Computed values

compound	case	functional	remark	¹¹⁵In quadrupolar coupling constant C_Q [MHz]	EFG asymmetry parameter η
InGaZnO4 (amorphous)	In atom (bonded to 5 O; 3.76 Å from the defect) at an O vacancy (charge +2; the missing O was bonded to 1 In, 1 Ga and 1 Zn; nearest metals In at 1.7 Å, Zn at 2.1 Å, Zn at 3.0 Å, Ga at 3.1 Å and Ga at 3.4 Å)	DFT (r2SCAN)	such values missed their lab check, which had only other elements; a learned potential made the glass; includes a lasting rearrangement of the glass	200	0.50